First-principles data

PBE0-D3(BJ)//ωB97X-D3(BJ) run on the gas-phase reaction RuCp2 + SiCl(OSiH3)3 → RuCpCl + Si(OSiH3)3(cyclo[CHCHCHCHCH]), second reactant: a molecular model of a chloride; surface modeled: silica (remark: not checked against measurements) finished: reaction enthalpy at 298 K = 258.2 kJ/mol